Simulation summary

Task: estimate the r²SCAN result for BiPdLi2 in #216.
Answer: density 7.89 g/cm³, energy above competing phases -16 meV/atom, cohesive energy 2.93 eV/atom and states at Fermi level 0.31 per eV per atom

Q: What does rev-vdW-DF2 give for Cu2Ca in #74?
A: The density is 5.07 g/cm³, the energy above competing phases is -6 meV/atom and the states at Fermi level is 0.38 per eV per atom.